DFT results

HSE06 predicts that the Mn_{Sn} defect in tetragonal rutile SnO₂ (charge 0, spin 3/2, about D2h symmetry, nucleus: O with 1 Mn at 1.96 Å and 2 Sn at 2.09 Å, 1.96 Å from the atom with the most spin, mean of 2 alike) has a net p spin on the atom (in its PAW sphere) of -0.025 electrons. HSE06 gives interstitial O near the interface of SiO2 on Si(111) (0.6 Å into the Si from interface 1, bonded to 2 Si at charge 0, bonded to 2 Si at charge -2) (remark: one site in one model; its rebonding leaves an atom further out short of a bond; its depth differs with its charge; this method missed its lab check) an effective correlation energy U (charge -1) of -2.37 eV. LAK with a full core hole on r2SCAN geometries predicts that an O atom (neighbours Ga at 1.85 Å (which has 5 O), Zn at 1.85 Å (4 O), In at 2.11 Å (5 O)) in low-density amorphous InGaZnO₄ (5.24 g/cm³) (defect-free, melt-quenched sample 7, broadened by 1 eV, energy scale aligned to the experimental peak of ZnO) (remark: such values missed their lab check; a learned potential made the glass) has an onset of the O K-edge absorption (where the cross-section reaches 0.25 Mb) of 532.38 eV, a centroid of the O K-edge absorption (over 528 to 548 eV) of 538.25 eV, a peak energy of the O K-edge absorption (1st of 2 peaks) of 535.8 eV and a peak energy of the O K-edge absorption (2nd of 2 peaks) of 544.6 eV. HISS gives an interfacial In dangling bond backed by two P and one O, with H added, in Al₂O₃ on In-terminated InP(001) (in InP, 0.3 Å from the lower cation-terminated InP(001)/Al₂O₃ interface (no. 2)) (remark: one site in one model; shallow levels aren't counted; a lower structure may be missing; a form with H as a separate proton is probably lower) a stable charge across the gap of InP of 0.00 e. r2SCAN gives an O atom (bonded to 2 In and 1 Ga; 3.06 Å from the defect) at an O vacancy holding two H (charge 0; as two H on metals; the missing O was bonded to 3 In and 1 Ga; nearest metals Ga at 1.8 Å, In at 2.3 Å, In at 2.4 Å, In at 2.5 Å and In at 3.6 Å) in amorphous In-Ga-Zn-O (In:Ga:Zn = 10:1:1) (remark: not checked against measurements; a learned potential made the glass; includes a lasting rearrangement of the glass; with the core hole its sign may differ) an initial-state O 1s binding-energy shift (relative to its element's mean in the defect-free film) of -0.21 eV and an initial-state O 1s binding-energy shift (relative to the same atom without the defect) of -0.03 eV. LC-ωPBE-D3(BJ)/SMD//B3LYP-D4 gives the aqueous cleavage of the Si-O bond of Si(OH)F2-OH by F⁻ (3 further explicit waters, etchant at 1 mol/L, associative path) (remark: this method missed its lab check; in ωB97M-V/SMD it lies below a neighboring minimum, so is no barrier from that side) a Gibbs energy of the second transition state relative to the separated reactants (2 H transfers, 25 °C) of 66.8 kJ/mol and a Gibbs energy of the third transition state relative to the separated reactants (Si-O breaks and H transfer, 25 °C) of 70.8 kJ/mol. optB88-vdW//rev-vdW-DF2 predicts that the reaction CH3OH* → CH3* + OH* on Ru(10-15) precovered with 2.4 Me-amd per nm² (1.69 nm² cell, Me-amd: N,N'-dimethylacetamidinate) (remark: the same calculation in rev-vdW-DF2 missed its lab check on clean surfaces' barriers) has an activation barrier from the adsorbed reactant of 1.45 eV, a reverse activation barrier from the separately adsorbed products of 2.13 eV and an energy of the transition state relative to the gas-phase reactant of 0.67 eV. r2SCAN predicts that the 12 O atoms (those within 4 Å of the defect) at an O vacancy (charge +2; the missing O was bonded to 2 Ga and 1 Zn; nearest metals Ga at 1.9 Å, Zn at 2.3 Å, Ga at 2.6 Å, Zn at 3.2 Å and Zn at 3.2 Å) in amorphous In-Ga-Zn-O (In:Ga:Zn = 1:2:1) (remark: not checked against measurements; a learned potential made the glass; without the cell's charged background, about 0.2 eV higher per unit of positive charge) has a mean initial-state O 1s binding-energy shift (relative to the same atoms without the defect) of 0.11 eV.